Within PBEsol ΔSCF on r2SCAN geometries, a Ti atom (bonded to 4 N at 1.96 to 2.12 Å and 1 O at 2.09 Å; 3.2 Å from the defect's centre; in the electrode's outer plane) at Al on N's site (2.4 Å into the monoclinic HfO2(010) from the electrode's outer plane) in a stack of TiN(001)/m-HfO<sub>2</sub>(010)/TiN(001) stack with 3.7 extra O atoms per nm² (remark: atoms' shifts narrowly missed their lab check; one small model of the interface; includes a wider rearrangement of the stack; atoms move off their sites) is found to have a Ti 2p chemical shift relative to the same atom in the absence of the defect of -0.58 eV, a Ti 2p binding-energy shift excluding final-state screening, vs. the same atom with no defect of -0.66 eV and a core-hole screening contribution to the Ti 2p shift with respect to the same atom in the absence of the defect of 0.08 eV.